Relaxed structures from a DFT study of Mg on Se's site in free-standing monolayer 2H-WSe2

They can include metastable forms and reference structures, such as a clean host or a free molecule. Learned potentials proposed many of the starting structures, and made any amorphous part.

A slab (MgSe71W36), relaxed in HSE06:
108
Lattice="19.7233 0 0 -9.8616 17.0809 0 0 0 19" pbc="T T F"
Se 0.001 1.899 7.645
Se 3.32 1.885 7.671
Se 6.581 1.9 7.748
Se 13.146 1.901 7.749
Se 16.419 1.894 7.693
Se 4.935 4.747 7.747
Se 14.786 4.748 7.749
Se -1.657 4.763 7.688
Se 1.65 4.778 7.671
Se -0.003 7.602 7.74
Se 3.293 7.594 7.749
Se -8.211 16.113 7.693
Se -4.923 16.123 7.74
Se 4.924 16.126 7.737
Se 8.211 16.12 7.698
Se 9.862 1.9 7.761
Se 8.22 4.746 7.762
Se 11.503 4.746 7.763
Se -3.295 7.592 7.751
Se 6.576 7.593 7.764
Se 9.861 7.592 7.77
Se 13.145 7.593 7.764
Se -4.935 10.436 7.764
Se -1.647 10.441 7.754
Se 1.645 10.441 7.753
Se 4.934 10.438 7.763
Se 8.218 10.436 7.765
Se 11.504 10.436 7.766
Se -6.578 13.279 7.753
Se -3.286 13.28 7.754
Se 0 13.284 7.756
Se 3.287 13.282 7.753
Se 6.578 13.281 7.752
Se 9.862 13.279 7.752
Se -1.64 16.13 7.752
Se 1.641 16.131 7.752
W 0.009 0.023 9.314
W -1.626 2.847 9.306
W 1.652 2.851 9.272
W 3.265 0.002 9.367
W 6.573 0.002 9.407
W 9.862 -0.001 9.417
W 13.152 0.001 9.407
W 16.45 0.006 9.371
W 4.916 2.84 9.393
W 8.214 2.846 9.421
W 11.51 2.846 9.421
W 14.806 2.844 9.396
W -3.278 5.682 9.399
W -0.009 5.671 9.365
W 3.273 5.682 9.394
W 6.572 5.692 9.42
W 9.861 5.692 9.428
W 13.15 5.693 9.421
W -4.93 8.536 9.424
W -1.646 8.538 9.409
W 1.645 8.537 9.407
W 4.928 8.537 9.422
W 8.216 8.541 9.429
W 11.505 8.54 9.43
W -6.577 11.39 9.425
W -3.287 11.387 9.42
W -0.001 11.384 9.416
W 3.287 11.387 9.419
W 6.576 11.392 9.424
W 9.861 11.389 9.424
W -8.223 14.248 9.402
W -4.934 14.232 9.409
W -1.646 14.234 9.416
W 1.645 14.234 9.415
W 4.934 14.235 9.408
W 8.224 14.248 9.4
Se 3.216 1.89 11.025
Se 16.502 1.893 11.031
Se -1.608 4.694 11.041
Se 1.601 4.685 11.026
Se -0.001 7.564 11.048
Se -4.953 16.144 11.049
Se -8.242 16.189 11.043
Se 8.246 16.194 11.035
Se 6.553 1.897 11.068
Se 9.862 1.895 11.08
Se 13.17 1.897 11.069
Se 4.913 4.733 11.061
Se 8.212 4.741 11.085
Se 11.509 4.741 11.085
Se 14.806 4.735 11.066
Se -3.277 7.574 11.072
Se 3.275 7.571 11.07
Se 6.568 7.587 11.086
Se 9.86 7.59 11.09
Se 13.153 7.587 11.087
Se -4.93 10.438 11.083
Se -1.642 10.431 11.077
Se 1.642 10.43 11.076
Se 4.929 10.439 11.082
Se 8.217 10.443 11.088
Se 11.504 10.443 11.088
Se -6.584 13.302 11.074
Se -3.292 13.289 11.077
Se 0 13.285 11.076
Se 3.292 13.289 11.076
Se 6.584 13.305 11.072
Se 9.861 13.302 11.07
Se -1.65 16.134 11.075
Se 1.65 16.134 11.075
Se 4.951 16.144 11.053
Mg 0.026 1.925 11.355

A slab (MgSe71W36, charge -1, net moment 1 μB), relaxed in r2SCAN+rVV10:
108
Lattice="19.7951 0 0 -9.8975 17.143 0 0 0 19" pbc="T T F"
Se 0 1.891 7.704
Se 3.296 1.899 7.741
Se 16.5 1.9 7.741
Se -1.652 4.811 7.708
Se 1.651 4.807 7.711
Se -8.211 16.148 7.704
Se 8.215 16.15 7.706
Se 6.592 1.908 7.795
Se 9.898 1.908 7.81
Se 13.203 1.909 7.794
Se 4.945 4.758 7.79
Se 8.246 4.757 7.809
Se 11.549 4.757 7.809
Se 14.849 4.759 7.789
Se -3.304 7.629 7.781
Se 3.304 7.627 7.781
Se 6.597 7.612 7.801
Se 9.897 7.608 7.808
Se 13.198 7.613 7.8
Se 0.001 7.655 7.759
Se -4.947 10.473 7.793
Se -1.65 10.492 7.783
Se 1.652 10.492 7.783
Se 4.948 10.473 7.794
Se 8.245 10.462 7.794
Se 11.55 10.462 7.794
Se -6.589 13.316 7.775
Se -3.293 13.335 7.786
Se 0.001 13.343 7.792
Se 3.296 13.336 7.787
Se 6.592 13.317 7.776
Se 9.898 13.311 7.768
Se -4.939 16.187 7.774
Se -1.646 16.197 7.796
Se 1.648 16.197 7.796
Se 4.942 16.188 7.774
W -1.604 2.916 9.346
W 1.602 2.908 9.348
W 9.902 17.08 9.317
W 4.921 2.849 9.441
W 14.874 2.85 9.44
W -3.279 5.715 9.432
W -0.002 5.732 9.398
W 3.278 5.713 9.433
W -1.649 8.585 9.439
W 1.65 8.584 9.439
W 9.898 11.418 9.45
W -8.245 14.282 9.417
W -4.948 14.284 9.442
W 4.951 14.285 9.443
W 8.247 14.283 9.418
W -6.623 17.126 9.406
W 6.626 17.128 9.406
W 6.594 0.001 9.453
W 9.899 0 9.467
W 13.203 0.001 9.453
W 8.238 2.852 9.472
W 11.557 2.853 9.471
W 6.589 5.709 9.465
W 9.897 5.707 9.475
W 13.206 5.71 9.464
W -4.944 8.57 9.458
W 4.944 8.569 9.459
W 8.245 8.565 9.467
W 11.55 8.565 9.467
W -6.597 11.426 9.455
W -3.297 11.434 9.454
W 0.001 11.436 9.451
W 3.299 11.434 9.454
W 6.598 11.426 9.455
W -1.65 14.29 9.457
W 1.653 14.29 9.457
Se 3.192 1.9 11.065
Se 6.564 1.902 11.121
Se 9.898 1.903 11.133
Se 13.233 1.902 11.12
Se 16.603 1.904 11.064
Se -1.597 4.742 11.084
Se 1.594 4.739 11.083
Se 4.917 4.751 11.108
Se 8.237 4.757 11.134
Se 11.558 4.757 11.134
Se 14.878 4.752 11.107
Se -3.283 7.611 11.108
Se 0 7.618 11.087
Se 3.283 7.609 11.109
Se 6.588 7.614 11.129
Se 9.898 7.616 11.133
Se 13.207 7.615 11.128
Se -4.945 10.478 11.12
Se -1.648 10.479 11.115
Se 1.649 10.479 11.115
Se 4.946 10.478 11.12
Se 8.248 10.478 11.122
Se 11.548 10.478 11.122
Se -6.607 13.345 11.105
Se -3.305 13.34 11.117
Se 0.001 13.337 11.12
Se 3.308 13.34 11.118
Se 6.61 13.346 11.105
Se 9.899 13.341 11.089
Se -8.283 16.221 11.07
Se -4.976 16.198 11.093
Se -1.658 16.193 11.124
Se 1.66 16.193 11.125
Se 4.979 16.2 11.093
Se 8.288 16.223 11.07
Mg -0.009 1.806 11.296

A slab (MgSe71W36, charge -1, net moment 3 μB), relaxed in r2SCAN+rVV10:
108
Lattice="19.7951 0 0 -9.8975 17.143 0 0 0 19" pbc="T T F"
Se 0.001 1.904 7.499
Se 3.316 1.901 7.57
Se 6.602 1.906 7.64
Se 13.193 1.906 7.64
Se 16.48 1.901 7.571
Se -1.655 4.778 7.57
Se 1.654 4.778 7.57
Se 4.952 4.764 7.633
Se 14.843 4.763 7.634
Se -3.303 7.621 7.639
Se 0 7.628 7.627
Se 3.302 7.621 7.639
Se -1.65 10.48 7.646
Se 1.651 10.48 7.646
Se -6.598 13.329 7.639
Se -3.296 13.331 7.647
Se 3.297 13.331 7.646
Se 6.598 13.329 7.639
Se 9.898 13.33 7.633
Se -8.236 16.178 7.57
Se -4.941 16.186 7.627
Se -1.646 16.189 7.647
Se 1.646 16.189 7.647
Se 4.941 16.186 7.627
Se 8.236 16.178 7.57
Se 9.898 1.906 7.654
Se 8.25 4.762 7.656
Se 11.546 4.762 7.656
Se 6.599 7.62 7.655
Se 9.898 7.619 7.661
Se 13.196 7.62 7.656
Se -4.95 10.476 7.654
Se 4.95 10.476 7.654
Se 8.247 10.475 7.655
Se 11.548 10.475 7.656
Se 0 13.333 7.651
W -0.001 0.039 9.18
W -1.614 2.837 9.181
W 1.616 2.838 9.18
W 3.278 0.013 9.257
W 6.594 0.001 9.301
W 9.897 -0.002 9.315
W 13.201 0.001 9.301
W 16.518 0.012 9.256
W 4.927 2.852 9.281
W 8.244 2.855 9.316
W 11.552 2.855 9.316
W 14.868 2.851 9.282
W -3.284 5.699 9.281
W 0 5.69 9.256
W 3.284 5.698 9.281
W 6.593 5.711 9.313
W 9.898 5.713 9.324
W 13.202 5.711 9.313
W -4.945 8.569 9.316
W -1.649 8.568 9.3
W 1.648 8.567 9.3
W 4.944 8.568 9.315
W 8.247 8.572 9.323
W 11.548 8.572 9.324
W -6.598 11.434 9.316
W -3.298 11.429 9.315
W 0 11.427 9.313
W 3.298 11.429 9.315
W 6.599 11.434 9.316
W 9.897 11.434 9.313
W -8.253 14.307 9.281
W -4.952 14.289 9.301
W -1.651 14.286 9.314
W 1.651 14.286 9.313
W 4.952 14.289 9.301
W 8.254 14.307 9.281
Se 3.208 1.905 10.921
Se 16.589 1.904 10.92
Se -1.604 4.683 10.92
Se 1.603 4.683 10.92
Se 0 7.584 10.945
Se -4.98 16.209 10.946
Se 4.98 16.208 10.945
Se -8.294 16.271 10.92
Se 8.293 16.269 10.921
Se 6.568 1.905 10.964
Se 9.898 1.903 10.98
Se 13.227 1.905 10.964
Se 4.923 4.747 10.956
Se 14.872 4.747 10.956
Se 8.24 4.758 10.982
Se 11.556 4.758 10.982
Se -3.284 7.593 10.964
Se 3.284 7.592 10.963
Se 6.59 7.614 10.982
Se 9.897 7.619 10.988
Se 13.205 7.614 10.982
Se -4.947 10.477 10.98
Se -1.648 10.466 10.975
Se 1.648 10.466 10.974
Se 4.947 10.477 10.98
Se 8.248 10.486 10.982
Se 11.547 10.486 10.982
Se -3.307 13.339 10.975
Se 0 13.333 10.978
Se 3.307 13.339 10.975
Se -6.614 13.36 10.964
Se 6.614 13.36 10.963
Se 9.898 13.363 10.956
Se -1.659 16.194 10.975
Se 1.659 16.194 10.975
Mg 0.008 1.901 11.501

A slab (MgSe71W36, charge -1, net moment 1 μB), relaxed in r2SCAN+rVV10:
108
Lattice="19.7951 0 0 -9.8975 17.143 0 0 0 19" pbc="T T F"
Se -0.002 1.905 7.508
Se 3.317 1.901 7.58
Se 16.483 1.903 7.591
Se -1.656 4.774 7.589
Se 1.654 4.779 7.584
Se 4.952 4.764 7.648
Se -0.001 7.626 7.643
Se 9.898 13.33 7.648
Se -8.236 16.178 7.581
Se -4.94 16.186 7.641
Se 4.943 16.187 7.644
Se 8.236 16.178 7.585
Se 6.602 1.907 7.654
Se 9.898 1.906 7.669
Se 13.194 1.906 7.656
Se 8.249 4.762 7.67
Se 11.546 4.762 7.671
Se 14.843 4.763 7.651
Se -3.302 7.621 7.655
Se 3.302 7.621 7.654
Se 6.599 7.62 7.67
Se 9.897 7.619 7.676
Se 13.196 7.62 7.671
Se -4.95 10.476 7.668
Se -1.65 10.479 7.661
Se 1.65 10.479 7.661
Se 4.95 10.476 7.669
Se 8.247 10.475 7.67
Se 11.547 10.475 7.67
Se -6.599 13.329 7.654
Se -3.296 13.33 7.661
Se 0 13.333 7.666
Se 3.297 13.331 7.662
Se 6.598 13.33 7.654
Se -1.646 16.19 7.661
Se 1.647 16.19 7.662
W 0.005 0.041 9.19
W -1.609 2.835 9.204
W 1.616 2.833 9.188
W 3.277 0.014 9.267
W 6.595 0.001 9.315
W 9.898 -0.002 9.33
W 13.201 0.001 9.317
W 16.519 0.013 9.273
W 4.925 2.851 9.296
W 8.243 2.855 9.331
W 11.552 2.855 9.331
W 14.867 2.852 9.299
W -3.284 5.699 9.298
W -0.001 5.687 9.271
W 3.284 5.698 9.296
W 6.593 5.711 9.328
W 9.897 5.713 9.338
W 13.202 5.712 9.329
W -4.945 8.569 9.331
W -1.649 8.567 9.316
W 1.648 8.567 9.315
W 4.944 8.568 9.33
W 8.247 8.572 9.338
W 11.548 8.572 9.338
W -6.599 11.434 9.33
W -3.298 11.429 9.329
W 0 11.427 9.328
W 3.298 11.429 9.33
W 6.599 11.434 9.33
W 9.898 11.435 9.328
W -8.254 14.309 9.296
W -4.952 14.288 9.315
W -1.651 14.286 9.328
W 1.651 14.286 9.328
W 4.952 14.289 9.316
W 8.255 14.307 9.296
Se 3.205 1.903 10.934
Se 16.587 1.905 10.938
Se -1.606 4.685 10.939
Se 1.603 4.678 10.932
Se -8.293 16.273 10.934
Se 8.297 16.27 10.933
Se 6.567 1.905 10.978
Se 9.897 1.903 10.995
Se 13.226 1.905 10.98
Se 4.923 4.747 10.971
Se 14.871 4.748 10.973
Se 8.239 4.757 10.997
Se 11.555 4.758 10.997
Se -3.285 7.594 10.98
Se 0 7.583 10.96
Se 3.284 7.592 10.978
Se 6.59 7.614 10.996
Se 9.897 7.619 11.003
Se 13.204 7.615 10.997
Se -4.947 10.478 10.994
Se -1.648 10.467 10.989
Se 1.648 10.466 10.989
Se 4.947 10.477 10.994
Se 8.248 10.486 10.996
Se 11.547 10.486 10.996
Se -3.307 13.339 10.989
Se 0 13.333 10.993
Se 3.307 13.339 10.99
Se -6.614 13.36 10.978
Se 6.614 13.36 10.978
Se 9.898 13.363 10.971
Se -4.981 16.209 10.958
Se -1.659 16.194 10.989
Se 1.658 16.194 10.99
Se 4.981 16.208 10.961
Mg 0.031 1.894 11.492

A slab (MgSe71W36, charge -1, net moment 1 μB), relaxed in r2SCAN+rVV10:
108
Lattice="19.7951 0 0 -9.8975 17.143 0 0 0 19" pbc="T T F"
Se -0.033 1.923 7.465
Se 3.32 1.899 7.578
Se 6.602 1.904 7.645
Se 13.178 1.907 7.633
Se 16.443 1.904 7.55
Se 1.638 4.701 7.633
Se -1.676 4.805 7.552
Se 14.817 4.777 7.615
Se -3.311 7.631 7.633
Se 0.006 7.613 7.631
Se -1.642 10.471 7.647
Se -6.597 13.327 7.644
Se -3.284 13.32 7.642
Se -8.232 16.172 7.576
Se -4.914 16.169 7.612
Se -1.632 16.182 7.643
Se 1.656 16.184 7.647
Se 4.954 16.186 7.63
Se 8.292 16.229 7.631
Se 9.892 1.904 7.653
Se 4.936 4.756 7.658
Se 8.235 4.764 7.666
Se 11.527 4.767 7.654
Se 3.295 7.597 7.663
Se 6.589 7.617 7.68
Se 9.883 7.626 7.673
Se 13.18 7.631 7.653
Se -4.953 10.478 7.652
Se 1.66 10.466 7.663
Se 4.954 10.471 7.678
Se 8.243 10.483 7.68
Se 11.537 10.484 7.665
Se 0.014 13.323 7.652
Se 3.311 13.327 7.662
Se 6.614 13.345 7.662
Se 9.895 13.345 7.657
W 18.128 2.864 9.138
W 0.154 0.139 9.213
W 1.604 2.651 9.217
W 13.207 0.002 9.3
W 16.5 0.053 9.261
W 4.928 2.834 9.3
W 8.242 2.851 9.321
W 11.543 2.857 9.313
W 14.848 2.867 9.266
W -0.044 5.681 9.262
W 3.273 5.676 9.308
W 6.583 5.702 9.334
W 9.886 5.714 9.33
W 13.185 5.719 9.306
W 16.487 5.705 9.266
W -1.647 8.559 9.3
W 1.644 8.551 9.318
W 4.934 8.56 9.34
W 8.239 8.575 9.343
W 11.54 8.579 9.33
W 14.843 8.572 9.312
W -6.598 11.434 9.32
W -3.293 11.421 9.312
W 0.004 11.419 9.319
W 3.302 11.425 9.332
W 6.6 11.445 9.34
W 9.899 11.446 9.333
W -8.24 14.313 9.299
W -4.938 14.28 9.297
W -1.64 14.278 9.31
W 1.658 14.284 9.319
W 4.962 14.298 9.317
W 8.267 14.326 9.306
W -6.583 17.132 9.252
W -3.29 17.134 9.298
W 0.007 17.139 9.313
Se 16.566 1.936 10.916
Se 1.569 4.599 10.9
Se -1.644 4.682 10.915
Se 14.852 4.757 10.946
Se -4.95 16.189 10.947
Se 8.346 16.341 10.899
Se 3.241 1.844 10.954
Se 6.579 1.889 10.97
Se 9.899 1.899 10.98
Se 13.222 1.911 10.957
Se 4.913 4.73 10.98
Se 8.237 4.751 10.993
Se 11.548 4.759 10.981
Se -3.294 7.591 10.957
Se -0.011 7.567 10.956
Se 3.271 7.575 10.988
Se 6.585 7.608 11.001
Se 9.894 7.62 10.998
Se 13.198 7.617 10.981
Se -4.945 10.475 10.979
Se -1.647 10.456 10.975
Se 1.646 10.459 10.986
Se 4.947 10.476 11
Se 8.249 10.492 11.001
Se 11.55 10.49 10.992
Se -3.295 13.33 10.971
Se 0.006 13.328 10.98
Se 3.311 13.343 10.986
Se -6.597 13.355 10.969
Se 6.621 13.379 10.987
Se 9.906 13.378 10.978
Se -1.646 16.186 10.971
Se 1.666 16.195 10.975
Se 4.987 16.223 10.956
Se -8.227 16.269 10.953
Mg -0.227 2.023 11.535

A slab (MgSe71W36, charge -1, net moment 1 μB), relaxed in HSE06:
108
Lattice="19.7233 0 0 -9.8616 17.0809 0 0 0 19" pbc="T T F"
Se 0 1.884 7.712
Se 3.284 1.891 7.739
Se 16.44 1.893 7.74
Se -1.647 4.793 7.707
Se 1.644 4.79 7.709
Se -8.183 16.089 7.707
Se 8.186 16.092 7.709
Se 6.567 1.901 7.785
Se 9.862 1.901 7.796
Se 13.156 1.901 7.784
Se 4.926 4.74 7.782
Se 8.215 4.739 7.795
Se 11.507 4.74 7.795
Se 14.796 4.741 7.781
Se -3.291 7.6 7.772
Se 0 7.626 7.753
Se 3.291 7.599 7.773
Se 6.572 7.584 7.788
Se 9.861 7.581 7.793
Se 13.15 7.585 7.787
Se -4.93 10.436 7.782
Se 4.93 10.435 7.783
Se 8.215 10.425 7.783
Se 11.508 10.425 7.783
Se -1.645 10.454 7.773
Se 1.646 10.454 7.773
Se -6.567 13.269 7.769
Se -3.284 13.288 7.777
Se 0.001 13.295 7.781
Se 3.285 13.289 7.778
Se 6.568 13.27 7.769
Se 9.862 13.263 7.764
Se -4.926 16.13 7.77
Se -1.642 16.138 7.785
Se 1.643 16.138 7.785
Se 4.928 16.131 7.771
W -1.603 2.907 9.343
W 1.603 2.899 9.344
W 9.867 17.015 9.322
W 6.57 0.001 9.441
W 13.155 0.002 9.441
W 4.906 2.839 9.431
W 14.817 2.841 9.43
W -3.269 5.696 9.423
W -0.003 5.715 9.391
W 3.268 5.695 9.424
W 6.566 5.689 9.449
W 13.156 5.69 9.448
W -4.928 8.539 9.443
W 4.927 8.539 9.444
W 8.215 8.533 9.45
W 11.508 8.533 9.449
W -1.644 8.554 9.427
W 1.644 8.554 9.428
W -6.573 11.383 9.442
W -3.286 11.392 9.44
W 0 11.395 9.438
W 3.287 11.393 9.44
W 6.573 11.383 9.442
W 9.862 11.375 9.437
W -8.215 14.226 9.413
W -4.931 14.231 9.433
W -1.645 14.238 9.443
W 1.646 14.239 9.443
W 4.933 14.232 9.433
W 8.216 14.227 9.413
W -6.6 17.064 9.403
W 6.602 17.067 9.404
W 9.862 0 9.451
W 8.209 2.843 9.454
W 11.515 2.843 9.454
W 9.861 5.686 9.455
Se 3.191 1.895 11.057
Se 6.544 1.896 11.104
Se 9.862 1.897 11.112
Se 13.18 1.897 11.104
Se 16.535 1.899 11.056
Se -1.594 4.731 11.074
Se 1.591 4.729 11.072
Se 4.903 4.736 11.093
Se 8.208 4.74 11.113
Se 11.514 4.741 11.113
Se 14.819 4.737 11.092
Se -3.273 7.586 11.093
Se 0 7.594 11.075
Se 3.273 7.585 11.093
Se 6.565 7.587 11.109
Se 9.861 7.587 11.111
Se 13.157 7.587 11.108
Se -4.927 10.439 11.102
Se -1.642 10.442 11.098
Se 1.642 10.442 11.098
Se 4.928 10.439 11.103
Se 8.217 10.437 11.104
Se 11.506 10.437 11.104
Se -6.581 13.292 11.092
Se -3.292 13.29 11.101
Se 0 13.289 11.102
Se 3.293 13.291 11.101
Se 6.583 13.293 11.092
Se 9.862 13.287 11.079
Se -4.956 16.138 11.081
Se -1.651 16.134 11.106
Se 1.652 16.135 11.106
Se 4.958 16.14 11.081
Se -8.248 16.152 11.066
Se 8.253 16.154 11.065
Mg -0.006 1.807 11.293

A slab (MgSe71W36, charge -1, net moment 3 μB), relaxed in HSE06:
108
Lattice="19.7233 0 0 -9.8616 17.0809 0 0 0 19" pbc="T T F"
Se 0 1.898 7.494
Se 3.305 1.894 7.558
Se 6.578 1.899 7.622
Se 9.862 1.899 7.635
Se 13.146 1.9 7.622
Se 16.419 1.894 7.558
Se 4.934 4.746 7.617
Se 8.22 4.745 7.635
Se 11.505 4.745 7.636
Se 14.79 4.746 7.618
Se -1.649 4.761 7.558
Se 1.649 4.762 7.558
Se -3.29 7.593 7.622
Se 0 7.599 7.612
Se 3.29 7.593 7.621
Se 6.575 7.592 7.635
Se 9.862 7.591 7.64
Se 13.149 7.592 7.636
Se -4.932 10.438 7.635
Se -1.644 10.441 7.628
Se 1.644 10.441 7.628
Se 4.932 10.438 7.634
Se 8.218 10.437 7.635
Se 11.506 10.437 7.636
Se -6.574 13.282 7.622
Se -3.285 13.283 7.628
Se 0 13.285 7.631
Se 3.285 13.283 7.627
Se 6.574 13.281 7.621
Se 9.862 13.282 7.617
Se -8.206 16.119 7.558
Se -4.925 16.128 7.612
Se -1.641 16.131 7.628
Se 1.641 16.131 7.628
Se 4.925 16.128 7.611
Se 8.206 16.119 7.557
W -0.001 0.032 9.166
W 3.268 0.012 9.241
W 16.456 0.011 9.241
W -1.615 2.831 9.167
W 1.616 2.831 9.166
W 0 5.671 9.241
W 6.571 0.001 9.28
W 9.862 -0.001 9.292
W 13.152 0.001 9.28
W 4.912 2.842 9.263
W 8.214 2.845 9.293
W 11.51 2.845 9.293
W 14.811 2.841 9.263
W -3.273 5.68 9.264
W 3.274 5.68 9.263
W 6.571 5.691 9.29
W 9.862 5.692 9.299
W 13.153 5.691 9.291
W -4.927 8.537 9.293
W -1.643 8.537 9.28
W 1.643 8.537 9.28
W 4.927 8.537 9.292
W 8.217 8.541 9.299
W 11.507 8.541 9.299
W -6.575 11.392 9.293
W -3.286 11.388 9.292
W 0 11.386 9.29
W 3.286 11.388 9.292
W 6.575 11.392 9.292
W 9.862 11.392 9.29
W -4.934 14.237 9.28
W -1.645 14.235 9.291
W 1.645 14.235 9.29
W 4.933 14.236 9.28
W -8.223 14.253 9.263
W 8.223 14.252 9.263
Se 3.204 1.898 10.901
Se 6.547 1.898 10.939
Se 13.176 1.898 10.94
Se 16.52 1.898 10.901
Se -1.601 4.672 10.901
Se 1.603 4.672 10.901
Se 4.909 4.732 10.932
Se 14.815 4.731 10.933
Se -3.274 7.568 10.94
Se 0 7.559 10.923
Se 3.274 7.568 10.939
Se -1.642 10.43 10.949
Se 1.642 10.43 10.948
Se -6.588 13.309 10.94
Se -3.294 13.291 10.949
Se 3.294 13.29 10.948
Se 6.588 13.308 10.939
Se 9.861 13.311 10.933
Se -4.959 16.148 10.923
Se -1.652 16.135 10.949
Se 1.652 16.135 10.949
Se 4.959 16.148 10.923
Se -8.261 16.205 10.901
Se 8.26 16.203 10.901
Se 9.862 1.896 10.953
Se 8.211 4.741 10.955
Se 11.513 4.741 10.955
Se 6.568 7.587 10.955
Se 9.862 7.591 10.959
Se 13.156 7.587 10.955
Se -4.93 10.439 10.953
Se 4.93 10.439 10.952
Se 8.219 10.446 10.955
Se 11.505 10.446 10.955
Se 0 13.285 10.951
Mg 0.004 1.897 11.506

A slab (MgSe71W36, charge -1, net moment 1 μB), relaxed in HSE06:
108
Lattice="19.7233 0 0 -9.8616 17.0809 0 0 0 19" pbc="T T F"
Se 0 1.898 7.497
Se 3.304 1.895 7.57
Se 6.577 1.9 7.637
Se 13.146 1.9 7.638
Se 16.421 1.895 7.572
Se 4.934 4.746 7.632
Se 14.79 4.746 7.633
Se -1.649 4.76 7.572
Se 1.649 4.76 7.571
Se -3.29 7.593 7.638
Se 0 7.598 7.627
Se 3.29 7.593 7.637
Se -1.644 10.441 7.644
Se 1.644 10.441 7.644
Se -6.575 13.282 7.637
Se -3.285 13.283 7.644
Se 0 13.285 7.647
Se 3.285 13.283 7.644
Se 6.574 13.282 7.637
Se 9.862 13.282 7.632
Se -8.208 16.119 7.571
Se -4.925 16.128 7.626
Se -1.641 16.131 7.644
Se 1.641 16.131 7.644
Se 4.925 16.129 7.627
Se 8.207 16.119 7.571
Se 9.862 1.899 7.651
Se 8.219 4.745 7.651
Se 11.504 4.745 7.652
Se 6.575 7.592 7.651
Se 9.862 7.591 7.657
Se 13.148 7.592 7.652
Se -4.932 10.438 7.651
Se 4.932 10.438 7.65
Se 8.218 10.437 7.651
Se 11.506 10.437 7.652
W -0.001 0.039 9.177
W -1.609 2.828 9.178
W 1.611 2.826 9.176
W 3.266 0.013 9.253
W 6.571 0.001 9.295
W 9.862 -0.001 9.308
W 13.153 0.001 9.296
W 16.458 0.012 9.254
W 4.911 2.842 9.278
W 8.214 2.845 9.309
W 11.51 2.845 9.309
W 14.812 2.841 9.279
W -3.273 5.679 9.279
W 0 5.669 9.254
W 3.273 5.679 9.278
W 6.57 5.691 9.306
W 9.862 5.692 9.315
W 13.153 5.691 9.307
W -4.927 8.537 9.309
W -1.643 8.536 9.296
W 1.643 8.536 9.295
W 4.927 8.537 9.309
W 8.217 8.541 9.315
W 11.507 8.541 9.315
W -6.575 11.392 9.309
W -3.286 11.388 9.308
W 0 11.386 9.306
W 3.286 11.388 9.308
W 6.575 11.392 9.309
W 9.862 11.392 9.306
W -4.934 14.237 9.295
W -1.645 14.235 9.306
W 1.645 14.235 9.306
W 4.934 14.237 9.295
W -8.224 14.254 9.278
W 8.224 14.253 9.278
Se 3.201 1.899 10.914
Se 16.523 1.899 10.914
Se -1.601 4.669 10.915
Se 1.601 4.668 10.913
Se 4.908 4.731 10.948
Se 14.816 4.731 10.949
Se 0 7.556 10.937
Se 9.862 13.312 10.948
Se -4.961 16.15 10.937
Se 4.961 16.149 10.937
Se -8.263 16.208 10.913
Se 8.263 16.206 10.914
Se 6.546 1.898 10.955
Se 9.862 1.896 10.969
Se 13.177 1.898 10.955
Se 8.21 4.741 10.971
Se 11.513 4.741 10.971
Se -3.273 7.567 10.955
Se 3.274 7.566 10.955
Se 6.567 7.587 10.971
Se 9.862 7.591 10.976
Se 13.156 7.587 10.971
Se -4.93 10.439 10.969
Se -1.642 10.429 10.965
Se 1.642 10.429 10.964
Se 4.93 10.439 10.969
Se 8.218 10.447 10.971
Se 11.505 10.447 10.971
Se -6.589 13.31 10.955
Se -3.295 13.291 10.964
Se 0 13.285 10.967
Se 3.294 13.291 10.964
Se 6.589 13.309 10.955
Se -1.652 16.135 10.964
Se 1.652 16.135 10.964
Mg 0.004 1.896 11.503
